Computed values

Q: What does DFT (r2SCAN) give for an O vacancy near the interface of amorphous Al2O3 on amorphous SiO2 (2.6 Å into the amorphous Al2O3 from interface 1) (remark: one site in one model; includes a wider rearrangement of the stack; a lower structure may be missing; the same calculation in HSE06 missed its lab check)?
A: The (+2/0) charge transition level above the VBM of amorphous Al2O3 is 3.22 eV.